Q: What does DFT-r2SCAN give for the Si-terminated fluorite CoSi2(111) / MnP-type NiSi(010) junction (listed from the bottom up, matched at 9:4 surface cells, strained by up to 2.3%, each crystal's close-packed rows turned from the last one's by 14°) (remark: an idealized interface)?
A: The bottom CoSi2 net charge per area (Bader partitioning) is 0.5 e/nm² and the upper-NiSi net Bader charge per unit area is -0.5 e/nm².

Task: estimate the DFT-r2SCAN result for the Si-terminated fluorite CoSi2(111) / 4 atomic planes of bcc Mo(110) / Si-terminated fluorite CoSi2(111) junction (listed from the bottom up, matched at 8:15:8 surface cells, strained by up to 3%, each crystal's close-packed rows turned from the last one's by 5° then 5°, the two leads aligned) (remark: an idealized interface).
Answer: bottom CoSi2 net charge per area (Bader partitioning) -2.2 e/nm², net areal charge of the Mo from Bader (QTAIM) partitioning 4.5 e/nm² and upper-CoSi2 net Bader charge per unit area -2.2 e/nm²